Calculated properties

* Cd3Zn3C2Te2 in Cmm2, No. 35: DFT (PBEsol) density of states within about 0.2 eV of the Fermi level 0.244 states/eV per atom
* Ti2SeS in Imm2, No. 44, (100) plane strained biaxially by -0.75%: DFT (PBEsol) (remark: doubtful) density of states within about 0.2 eV of the Fermi level 0.213 states/eV per atom